First-principles data

Task: estimate the RPBE on rescaled r2SCAN geometries result for one additional O atom incorporated in an amorphous Ni$_{50}$Ta$_{50}$ matrix (mean over cells, without zero-point energy) (remark: not checked against measurements; the glass itself settled at a site, which makes this unsure; a most stable site has a host atom moved to another place, and a lower one may have been missed; for H in metallic glasses such barriers are mostly above the measured ones; a learned potential made the glass).
Answer: activation energy of diffusion 1.89 eV